Computed values

Calculations on rhombohedral In4BNP4 (R3m, No. 160) with hybrid DFT (HSE06) (remark: doubtful: it includes the strain energy of another functional's geometry) yield a formation energy of 0.06 eV per atom.
Calculations on PdAuAl2 (P-3m1) with MACE-MPA-0 (machine-learned potential) yield a formation energy of -0.52 eV per atom.
Calculations on trigonal VSn2Pt2S10 (P-3m1, No. 164) with rev-vdW-DF2 yield a formation energy of -0.56 eV per atom.
Calculations on tetragonal SrMgTi2N4 (P4mm, No. 99) with MACE-MPA-0+D3(BJ) (machine-learned potential) yield a formation energy of -1.30 eV per atom.
Calculations on trigonal CoCu3Al6 (P3m1, No. 156) with SCAN (remark: doubtful: it includes the strain energy of another functional's geometry) yield a formation energy of -0.39 eV per atom.
With r2SCAN+SOC, we obtain for monoclinic Pd8Ge2Bi (C2/m, No. 12) (remark: doubtful: it includes the strain energy of another functional's geometry) a formation energy of -0.37 eV per atom.
Calculations on orthorhombic NbRe (Cmmm, No. 65) with DFT (r2SCAN) yield a formation energy of -0.21 eV per atom.
With hybrid DFT (HSE06), we obtain for monoclinic Sr2MoO5 (C2, No. 5) a formation energy of -2.62 eV per atom.
With MACE-MPA-0 (machine-learned potential), we obtain for orthorhombic Cr2Pd2AgAu3 (Fmmm, No. 69) a formation energy of 0.01 eV per atom.
Calculations on tetragonal BeCd4Se5 (I-4, No. 82) with PBEsol+D3(BJ) yield a formation energy of -0.52 eV per atom.
Calculations on cubic CrFe2Pd (Fm-3m, No. 225) with RPA@PBEsol (remark: not the ground state; doubtful: it includes the strain energy of another functional's geometry) yield a formation energy of 0.16 eV per atom.
With PET-OMAD-S (machine-learned potential), we obtain for orthorhombic AgInS2 (Ama2, No. 40) a formation energy of -0.39 eV per atom.
Calculations on monoclinic BaMgAg2Au3 (C2, No. 5) with DFT-PBEsol yield a formation energy of -0.41 eV per atom.
Calculations on tetragonal EuAg2Ga2 (I4/mmm, No. 139) with BEEF-vdW yield a formation energy of -0.31 eV per atom.
With PET-OMat-S (machine-learned potential), we obtain for TaNb2Mo3 (I4/mmm) (I4/mmm order with 67% unlike pairs) a formation energy of -0.12 eV per atom.
Calculations on rhombohedral Mn2Pd4InPb (R-3m, No. 166) with DFT-PBEsol yield a formation energy of -0.24 eV per atom.
Calculations on TaMoCN (P3m1) (P3m1 order with 19% unlike pairs) with vdW-DF2 (remark: doubtful: it includes the strain energy of another functional's geometry) yield a formation energy of -0.50 eV per atom.
With DFT (r2SCAN), we obtain for Co2Pt2PdNi (P4mm) (remark: doubtful: it includes the strain energy of another functional's geometry) a formation energy of -0.07 eV per atom.
With DFT (r2SCAN), we obtain for tetragonal IrCo2Ni (I4/mmm, No. 139) (remark: doubtful: a missing or small moment may come from starting with too little spin, or none) a formation energy of 0.19 eV per atom.
With MS0, we obtain for orthorhombic ordered Sn0.2Ge0.4Si0.4 (Imm2, No. 44) (remark: doubtful: it includes the strain energy of another functional's geometry) a formation energy of 0.11 eV per atom.
Calculations on Mg2HgZnTe4 (Pm) with hybrid DFT (HSE06) yield a formation energy of -0.73 eV per atom.
With DFT (r2SCAN), we obtain for monoclinic Zn2Ge2PAs3 (C2, No. 5) a formation energy of -0.24 eV per atom.
Calculations on tetragonal Mn3Fe3Co2Ni2 (P4mm, No. 99) with mBEEF (remark: doubtful: it includes the strain energy of another functional's geometry) yield a formation energy of 0.18 eV per atom.
Calculations on Sr2CdZnO2Se2 (P3m1) with SCAN+rVV10 yield a formation energy of -1.94 eV per atom.